First-principles data

Crystal & System & Theory & Remark & Result \\
\hline
OH-terminated amorphous SiO$_{2}$ (4.1 OH nm⁻²) & etch step (*O)2SiF2 + H2S(g) → (*O)SiF2(SH) + *OH (H2S breaking the Si-O back bond; once the site has reacted with 1 HF), at the silicon atom that originally has 1.57 and 1.58 Å Si-F bonds and 1.60 and 1.61 Å Si-O bonds, losing the 1.61 Å bond, 1.45 nm² per cell & HSE06-D3(BJ)//r2SCAN+rVV10 with a CCSD(T) cluster correction & r2SCAN+rVV10 missed its lab check on barriers; one patch of a glass that a learned potential made; one site of one small amorphous model; the surface is metastable, as it has a lower form & intrinsic activation barrier (referenced to the adsorbed reactants) 2.02 eV; transition state energy E$_{TS}$ referenced to the free reactants 1.61 eV; reverse barrier height 1.20 eV \\
β-Si$_{3}$N$_{4}$(0001) with 6.0 surface NH$_{2}$ and 6.0 surface NH species per square nanometre & reaction N-SiH2(NEt2)* + NH3 → N-SiH2(NH2)* + HNEt2 (co-reactant's ligand exchange; following N-H* + SiH2(NEt2)2 → N-SiH2(NEt2)* + HNEt2; the grafted Si is bonded to one NH of the surface), in-plane supercell area 1.50 nm² & RPBE//r2SCAN+rVV10 & r2SCAN+rVV10 missed its lab check on barriers & transition-state energy relative to the adsorbed state 1.24 eV; relative energy of the transition state (zero = separated reactants) 1.37 eV; reverse activation barrier measured from the adsorbed final state 1.55 eV; max(E$_{j}$ − E$_{i}$) over all states i and later states j of the reaction path, including the desorbed state 1.37 eV \\
a-CaMgSi$_{2}$O$_{6}$ & reaction Si-O + H2O → Si-OH + H-O of one molecule with one Si-O bond, mean of representative bonds, n = 3 & r2SCAN on r2SCAN+rVV10 geometries & barely checked against measurements; a learned potential made the glass; probably about 0.2 eV too low, to judge by coupled cluster on molecules; the search is unsure in glasses with a metal; at some sites the attacked bond doesn't fully break; includes the molecule's move from another atom, where it may react more easily; at some sites a higher saddle may lie on the way & ΔE‡ relative to the molecule's lowest minimum beside the bond 1.32 eV \\
bare Ru(0001) & reaction SiMe3(NHSiMe3) → SiMe3* + NHSiMe3* (SiMe3(NHSiMe3) = hexamethyldisilazane), 1.01 nm² cell & optB88-vdW//r2SCAN+rVV10 & r2SCAN+rVV10 missed its lab check on barriers; from a constrained structure, not a true saddle & ΔE‡ (from the adsorbed state) 0.54 eV; ΔE$_{TS}$ (vs. separated reactants) -0.34 eV \\
otherwise H-passivated 4H-SiC(000-1) surface with bilayer-high steps & reaction SiCl3CH3(g) → SiCl2CH3* + Cl* (dissociative adsorption; SiCl2CH3 goes to the C atom and Cl to the Si atom) at an atom of a step's edge and the lower terrace's nearest (bare Si and bare C), in-plane supercell area 2.62 nm² & rev-vdW-DF2//r2SCAN+rVV10 & r2SCAN+rVV10 missed its lab check on barriers & transition-state energy relative to the adsorbed state 0.51 eV; relative energy of the transition state (zero = separated reactants) -0.15 eV; activation energy of the reverse reaction 0.92 eV; overall barrier height, largest energy difference between any state and a later, higher one 0.51 eV \\
Si(100)-(2×1), with one OH and one H on each dimer, and every OH on the same side of the row & etch step (*Si)2(*SiH)Si(OH) + HF(g) + HF(g) → (*Si)2(*SiH)SiF + HF(g) + H2O(g) (HF replacing OH, with a second HF as the proton's relay), 1.18 nm² cell & ωB97M-V//r2SCAN+rVV10 with a CCSD(T) cluster correction & r2SCAN+rVV10 missed its lab check on barriers; a barrierless path may exist; a higher saddle may lie on the way; the saddle covers only a later part of the step & ΔE‡ relative to the adsorbed state 0.52 eV; apparent activation barrier relative to the separated reactants -0.46 eV; largest cumulative energy rise from any state to a later one on the reaction and desorption pathway 0.82 eV \\
hydroxylated α-Al2O3(0001), with 15.3 bridging OH per nm² & reaction O-H* + SiH2I2 → O-SiH2I* + HI (first ligand exchange), 1.37 nm² cell & ωB97M-V//r2SCAN+rVV10 & r2SCAN+rVV10 missed its lab check on barriers; the saddle covers only part of the step & E$_{a}$ (relative to an intermediate) 0.29 eV; relative energy of the transition state (zero = separated reactants) -0.43 eV; max(E$_{j}$ − E$_{i}$) over all states i and later states j of the reaction path, including the desorbed state 0.71 eV \\
otherwise H-passivated Si(110) surface & reaction SiH2Cl* + H* → SiH2* + HCl(g) (elimination from an adsorbed fragment; the group's Cl leaves with the other site's H) at two bonded surface atoms (Ge-SiH2Cl and Ge-H), in-plane supercell area 1.25 nm² & rev-vdW-DF2//r2SCAN+rVV10 & not checked against measurements; no saddle was found; the path's product lies well above the lowest & barrier height 2.47 eV \\
W (110), bare & reaction Mo(PhEt)2 → C16H19Mo* + H* (by C-H scission; Mo(PhEt)2 = bis(ethylbenzene)molybdenum) at a full inhibitor layer of pyridine (bound by pyridine → C5H4N* + ½ H2; 4.7 per nm²), in-plane cell area 1.48 nm² & rev-vdW-DF2//r2SCAN+rVV10 & not checked against measurements; the inhibitors move aside, over an unknown barrier & ΔE‡ (from the adsorbed state) 2.17 eV \\
clean Si$_{0.75}$Ge$_{0.25}$(001)-(2×1) at the in-plane lattice constant of Si (−1.0% strain) & reaction SiH4(g) → SiH3* + H* (dissociative adsorption; SiH3 goes to the Ge atom and H to the Si atom) at the two atoms of one dimer (bare Si and bare Ge), in-plane supercell area 2.36 nm² & HSE06-D3(BJ)//r2SCAN+rVV10 & r2SCAN+rVV10 missed its lab check on barriers; one random arrangement of the alloy & transition-state energy relative to the adsorbed state 0.48 eV; relative energy of the transition state (zero = separated reactants) -0.09 eV; activation energy of the reverse reaction 1.87 eV; overall barrier height, largest energy difference between any state and a later, higher one 0.48 eV \\
clean TiN(100) & reaction pyrrole → NC4H4* + H* (by N-H scission, with the H going to the surface's N), in-plane cell area 1.16 nm² & rev-vdW-DF2//r2SCAN+rVV10 & r2SCAN+rVV10 missed its lab check on barriers & ΔE‡ (from the adsorbed state) 0.61 eV; ΔE$_{TS}$ (vs. separated reactants) -0.05 eV \\
biaxially strained (+1.5%) clean Ge(001)-(2×1) & reaction BH3(g) → BH2* + H* (dissociative adsorption) at the two atoms of one dimer (bare Ge and bare Ge), in-plane supercell area 2.64 nm² & RPBE//r2SCAN+rVV10 & r2SCAN+rVV10 missed its lab check on barriers & transition-state energy relative to the adsorbed state 0.19 eV; relative energy of the transition state (zero = separated reactants) -0.71 eV \\